Simulation summary

We ran harmonic transition-state theory on rev-vdW-DF2 on the loss of one O atom from adsorbed N₂O to the Ir(111) surface, leaving N₂* and O*, at a CH₂CHCH₂ precoverage of 2.9 per nm² (supercell area of 1.03 nm²) (remark: this method missed its lab check on clean surfaces' barriers) and found that its log₁₀ of the forward rate constant kf (s⁻¹) at 200 °C is 12.9, its log₁₀ of the forward rate constant kf (s⁻¹) at 300 °C is 12.9, its log₁₀ of the forward rate constant kf (s⁻¹) at 400 °C is 13.0, its log10 of the site-normalized backward rate constant in s⁻¹ at unit coverages, 300 °C is -4.2 and its log10 of the probability of reaction per impinging gas molecule at 300 °C, provided the layer does not block it is 0.0.

When the etch step (*O)3SiF + HF(g) → (*O)2SiF2 + *OH (HF breaking the Si-O back bond; biaxially strained by -2%) on α-cristobalite SiO2(101) with 4.9 single silanols per nm² (1.57 nm² cell) is calculated with rev-vdW-DF2//r2SCAN+rVV10 (remark: r2SCAN+rVV10 missed its lab check on barriers; a lower path may exist), the Ea (from the adsorbed state) is 1.59 eV, the ΔE‡ measured from the separated reactants is 0.95 eV and the activation energy of the reverse reaction is 0.75 eV.

We ran HSE06-D3(BJ)//r2SCAN+rVV10 on the reaction OH* → O* + H* (decomposition of an adsorbed fragment; the group's H moves to a surface N atom that is three or more bonds from its site, and its O atom bonds to a surface In atom that is two bonds from its site) at two bonded surface atoms (In-OH and N-H) on otherwise clean InN(11-20) (1.40 nm² cell) (remark: r2SCAN+rVV10 missed its lab check on barriers; the reference surface relaxed to a lower form) and found that its Ea is 0.89 eV and its reverse reaction barrier is 0.24 eV.

We ran r2SCAN on missing O atom with H added, near the boundary of amorphous Al₂O₃ on amorphous InGaZnO₄ (a-Al₂O₃ side of interface 1, d = 1.2 Å) (remark: one site in one model; the defect moves or rebonds away from this site; a lower structure may be missing; the passivant doesn't stay bonded at the defect; includes a wider rearrangement of the stack; its depth differs with its charge; not checked against measurements) and found that its detachment energy of hydrogen as a free atom, with the charge state staying at +2 is 1.23 eV.

We ran r2SCAN+rVV10 on the reaction Zr(NMe2)3* + F* + Ga(NMe2)3(g) → Zr(NMe2)4* + GaF(NMe2)2(g) at a top Zr atom (originally bonded to 6 F) on amorphous ZrF4 (1.39 nm² cell) (remark: not checked against measurements; a state may be metastable; one site of one small amorphous model) and found that its reaction energy of the ligand's uptake is 1.55 eV.

When Co(CO)₃(NO)* → Co(CO)₂(NO)* + CO* on Si-terminated CoSi₂(111) with 5.4 CH₃ nm⁻² preadsorbed (supercell area of 1.12 nm²) is calculated with r2SCAN+rVV10//rev-vdW-DF2 (remark: the same calculation in rev-vdW-DF2 missed its lab check on clean surfaces' barriers; the surface itself rearranges), the forward activation barrier from the adsorbed reactant is 0.84 eV.

We ran RPBE//rev-vdW-DF2 on the reaction AlH2(Me-amd)* → AlH2* + Me-amd* on Al/Cu-terminated θ-CuAl2(101) (Me-amd: N,N'-dimethylacetamidinate) and found that its forward activation barrier from the adsorbed reactant is 0.31 eV and its apparent activation barrier, referenced to the gas-phase reactant is 0.07 eV.

We ran r2SCAN+rVV10 on clean GaSb(110) with adsorbed HBr (coverage 0.63 per nm², reacted: split into Br (on Ga) and H (on Sb), 1 Br-H bond opened) (remark: this method missed its lab check; other products may be lower) and found that its reactive adsorption energy from the gas (negative if exothermic) is -1.08 eV.

We ran LAK on r2SCAN geometries on a Ga atom (bonded to 3 O and 1 H; to 4 O without the defect; 1.68 Å from the defect) at an O vacancy holding two H (charge 0; as two H on metals; the missing O was bonded to 2 Ga and 1 Zn; nearest metals Ga at 1.8 Å, Ga at 1.9 Å, Zn at 2.5 Å, Ga at 2.6 Å and Zn at 3.2 Å) in amorphous In-Ga-Zn oxide (In:Ga:Zn = 1:3:6) (remark: such values missed their lab check; a learned potential made the glass) and found that its C_Q(⁷¹Ga) is 19.7 MHz.

When the (B_{Al} + Y_{Al}) complex in wurtzite aluminum nitride (charge +1, spin 1/2, about Cs symmetry, nucleus: B with 3 N at 1.46 to 1.53 Å, part of the defect, 2.82 Å from the atom with the most spin) is calculated with HSE06 (remark: in a test radical the isotropic part was over 25% off the all-electron value), the smallest-magnitude principal value of the ¹¹B hyperfine tensor is 0.44 MHz, the intermediate-magnitude principal value of A(¹¹B) is 0.48 MHz, the largest-magnitude principal value of the ¹¹B hyperfine tensor is 2.37 MHz and the core-polarization contribution to the ¹¹B isotropic hyperfine coupling constant is 0.79 MHz.

We ran LAK on r2SCAN geometries on an O atom (neighbours Ga at 1.79 Å (which has 3 O), Ga at 2.02 Å (5 O), Ga at 2.16 Å (5 O); 3.0 Å from the defect) at an O vacancy (charge +1; the missing O was bonded to 3 Ga; nearest metals Ga at 1.5 Å, Ga at 1.7 Å, Ga at 3.0 Å, Ga at 3.2 Å and Ga at 3.6 Å) in a-GaZnO (Ga:Zn = 5:1) (remark: not checked against measurements; a learned potential made the glass; this form is never the stable one in HSE06) and found that its isotropic component of the ¹⁷O hyperfine tensor is -30.5 MHz, its principal ¹⁷O HFCC (smallest in magnitude) is -14.9 MHz, its ¹⁷O HFC tensor principal value of intermediate magnitude is -16.4 MHz and its principal ¹⁷O hyperfine coupling constant of largest magnitude is -60.3 MHz.

We ran r2SCAN on r2SCAN+rVV10 geometries on a Cl atom (bonded to Ti, and to Ga of the surface; one of 2 alike) of intact adsorbed TiCl4 on bare (110) face of GaAs (0.74 nm⁻² coverage) and found that its Cl Bader charge (ground state) is -0.62 e, its Bader charge on core-ionised Cl, counting the hole's positive charge is 0.01 e and its screening electrons gained by the adsorbate with the core hole (Bader count, which overstates charge transfer) is 0.31.

When a Zn_{Ti} center in rutile (titanium dioxide) (N↑ − N↓ equivalent to 1 μB at q = -1 and 0 μB at q = -2) is calculated with HISS (remark: one charge is never the lowest (negative U); depends on the cell's size; the host also self-traps holes; such values missed their lab check), the vertical valence-band-to-defect transition energy, initial charge -1 is 2.55 eV.

When a Se_{O} center in bixbyite indium oxide (space group Ia-3) (charge +1, spin 1/2, about C1 symmetry, nucleus: O with 4 In at 2.22 to 2.49 Å and 1 Se at 2.36 Å, 2.36 Å from the atom with the most spin) is calculated with r2SCAN on HSE06 geometries (remark: this charge is never the stable one; in a test radical the isotropic part was over 25% off the all-electron value), the isotropic ¹⁷O HFCC is -123 MHz and the anisotropic part b of the ¹⁷O hyperfine interaction (A∥ = a_iso + 2b) is -55.5 MHz.

We ran r2SCAN+rVV10 on CO adsorbed on TiN(111) terminated by a complete F layer on the sites of the next N layer (non-dissociative adsorption, θ = 1.08 nm⁻²) (remark: an idealized termination; a bond of the surface opens) and found that its deformation energy of the surface is 2.87 eV, its deformation energy of the adsorbate is 1.01 eV, its adsorbate-slab interaction energy, excluding deformation energies is -4.08 eV, its non-local van der Waals contribution to the adsorption energy is -0.25 eV, its ΔZPE of adsorption is 0.09 eV and its highest harmonic wavenumber of the adsorbate is 1406 cm⁻¹.

We ran RPBE on rescaled r2SCAN geometries on a free-standing (112) slab, 1.81 nm thick, of niobium arsenide (space group I4₁md) (16-atomic-layer slab, asymmetrically terminated, topmost layer Nb) (remark: functionals differ widely on its moments) and found that its electronic density of states at the Fermi energy, N(EF) is 0.555 states/(eV atom).

When the (Ga_{Mg} + Hᵢ) complex in B1 magnesium oxide (charge 0, C3v symmetry, local vibrational mode: the highest of 2, mainly a stretch of Ga-H) is calculated with r2SCAN, the kinetic energy distribution (KED) fraction for the H atom in the defect is 0.98 and the displacement angle θ relative to ⟨111⟩ (defect H) is 0 °.

We ran ωB97X-D3(BJ) on the first-order saddle point on the gas-phase protolysis pathway from Sn(CH₃)₂I₂ + HI to Sn(CH₃)I₃ + CH₄ (S = 0 pathway) and found that its absolute value of the imaginary frequency is 1185 cm⁻¹ and its sum of Hirshfeld charges on the atoms of the first reactant is 0.22 e.

We ran r2SCAN+rVV10 on rev-vdW-DF2 geometries on an ordered monolayer of the amine C10H6F17N (R-NH2 → RNH2*, R = 1H,1H,2H,2H-perfluorodecyl) on clean Co(0001) single-crystal surface (3.17 molecules per square nanometre, with 1 in the computational cell) (remark: not checked against measurements; uncertain by about 0.2 μB) and found that its adsorption-induced change in the spin magnetic moment of the ferromagnetic slab is 0.0 μB per molecule.

We ran harmonic transition-state theory on RPBE//rev-vdW-DF2 on Al(CH₃)₂Cl* → Al(CH₃)₂* + Cl* on I-precovered, Al-terminated Al₃Ti(110) (6.4 I/nm²) (supercell area of 1.4 nm²) (remark: the layer has a lower arrangement that the search missed; the saddle has no imaginary mode on a rigid slab; the surface itself rearranges; counts from the reactant's rearranged layer; the top may be too high, as its layer is in a higher form than the reactant's; may be too fast, as any rise to the separated fragments isn't counted) and found that its log10 of the probability of reaction per impinging gas molecule at 300 °C, provided the layer does not block it is -19.3.

When a single Sb-for-Ti substitution 4.2 Å deep in the Si-terminated C49-TiSi₂(021) slab (a < c < b setting) is calculated with rev-vdW-DF2 (remark: this method missed its lab check on pure metals; the real surface would probably be partly covered by its own adatoms; reference state: metastable, as a structure with a displaced host atom lies over 1 eV lower), the seg. energy (ref. like site at depth 4.5 Å, negative favors this site) is 0.25 eV.

When the band of the rock of CH3 bonded to C (mixed with the skeletal bend at N bonded to two C and Hf; skeletal bend at Hf bonded to Ge and three N; the 3rd highest in wavenumber of 3 such; 2 modes per cell) at the reacting site after the step Ge-H* + Hf(NEtMe)4 → Ge-Hf(NEtMe)3* + HNEtMe on (2×1)-reconstructed Ge(100) surface with each dimer atom capped by a single H (1.3 nm² surface cell) is calculated with rev-vdW-DF2 (remark: the product may have lower forms), the intensity-weighted mean harmonic frequency is 432 cm⁻¹.

When one H2 molecule in As₂Se₃ glass (TS geometry at one supercell's bottleneck, centred 2.2 Å from the nearest atom of the empty host, with a closest H–Se contact of 2.59 Å) is calculated with r2SCAN+rVV10 (remark: a learned potential made the glass; a lower path may be missing), the largest harmonic wavenumber of the guest species with the host immobilized is 4270 cm⁻¹, the harmonic vibrational frequency of the guest's 2nd highest mode with the glass atoms frozen is 570 cm⁻¹, the harmonic vibrational frequency of the guest's 3rd highest mode with the glass atoms frozen is 440 cm⁻¹, the 4th highest harmonic frequency from the guest-only partial Hessian is 330 cm⁻¹ and the 5th highest harmonic frequency from the guest-only partial Hessian is 200 cm⁻¹.

When gaseous SnMe3(O2CH) (name: (formato)trimethyltin) is calculated with G0W0@ωB97X-D3(BJ)//ωB97X-D3(BJ) (remark: not checked against measurements), the vertical ionization energy from occupied level 2 (counted from the HOMO, degenerate levels as one) is 10.5 eV, the vertical ionization energy from occupied level 3 (counted from the HOMO, degenerate levels as one) is 10.8 eV, the vertical ionization energy from occupied level 4 (counted from the HOMO, degenerate levels as one) is 11.4 eV, the vertical ionization energy from occupied level 5 (counted from the HOMO, degenerate levels as one) is 11.7 eV, the vertical ionization energy from occupied level 6 (counted from the HOMO, degenerate levels as one) is 14.2 eV and the vertical ionization energy from occupied level 7 (counted from the HOMO, degenerate levels as one) is 14.5 eV.

When the reaction N2H4 → NHNH2* + H* (dissociative adsorption) on bare Au(111) (1.16 nm² cell) is calculated with r2SCAN+rVV10, the ZPE shift of the forward reaction barrier, from the adsorbed state is -0.27 eV, the difference in zero-point energy between the transition state and the separated reactants is -0.21 eV, the ZPE(adsorbed state before reaction) − ZPE(separated reactants) is 0.06 eV and the zero-point energy correction to the reaction energy from the separated reactants to the product is -0.13 eV.

When fluorinated α-Al2O3(1-102), with 8.2 terminal F and 8.2 bridging F per nm² is calculated with HSE06//r2SCAN+rVV10 (remark: the surface is metastable, as it has a lower form; a thin slab's edges, which may be those of its other face), the valence-band maximum (VBM) referenced to the vacuum level is -12.44 eV and the CBM vs. vacuum is -4.86 eV.

We ran rev-vdW-DF2 on the band of the bend of SiH bonded to three Si (8 modes per cell) beside the reacting site before the step GaCl3(g) → GaCl2* + Cl* (at two bonded surface atoms (bare Si and bare Si)) on otherwise H-saturated Si(110) surface (1.3 nm² surface cell) and found that its intensity-weighted mean harmonic frequency is 604 cm⁻¹.

We ran DD-PBE0 on HSE06 geometries on the (Sr_{Hf} + v_{O}) complex in ordered Hf₀.₅Zr₀.₅O₂ (space group Pc) (polar orthorhombic polymorph, (001) planes occupied alternately by hafnium and zirconium, net charge -1, electron spin 1/2, at the oxygen position averaging 2.11 Å from 2 Hf and 1 Zr, symmetry close to C1) and found that its total spin population on the Hf atoms is 0.17 electrons, its total spin population on the O atoms is 0.32 electrons, its total spin population on the Sr atoms is 0.16 electrons and its total spin population on the Zr atoms is 0.36 electrons.

When the gas-phase dissociation Cu(acac)(C2Me2)⁺ → Cu(C2Me2) + acac⁺ (rearranged) (C2Me2: 2-butyne, acac: acetylacetonato) is calculated with ωB97M-V//ωB97X-D3(BJ) (remark: not checked against measurements; the double hybrid and the other functionals disagree), the fragmentation energy at 0 K is 5.60 eV.

We ran DD-PBE0 on HSE06 geometries on the (Cl_{O} + Sc_{Zr}) complex in monoclinic zirconia (space group P2₁/c) (charge +1, spin 1/2, on the O site with 3 Zr at a mean 2.09 Å, about C1 symmetry, nucleus: Zr with 7 O at 2.04 to 2.27 Å, 2.18 Å from the atom with the most spin) (remark: this charge is never the stable one) and found that its quadrupolar coupling constant of ⁹¹Zr is 13.6 MHz and its atomic spin population (Voronoi partitioning) is -0.013 electrons.

When the protolytic elimination of HF from WH₃(O)F + H₂ to form WH₄(O) in the gas phase is calculated with CCSD(T)//ωB97X-D3(BJ) (remark: the same calculation in ωB97M-V missed its lab check on transition metals' reaction enthalpies), the molar reaction enthalpy ΔrH at T = 298 K is 184.1 kJ mol⁻¹.

We ran HISS on an In vacancy near the interface of Al2O3 on As-terminated In0.5Ga0.5As(001) (2.3 Å into the In0.5Ga0.5As from interface 2, the lower As-terminated (001) face of In0.5Ga0.5As against Al2O3, at a site bonded to 4 As) (remark: one site in one model; one charge is only metastable; the defect moves or rebonds away from this site; includes a wider rearrangement of the stack; the same calculation in HSE06 missed its lab check) and found that its ε(+1/-2) − E_VBM, In₀.₅Ga₀.₅As is 0.85 eV.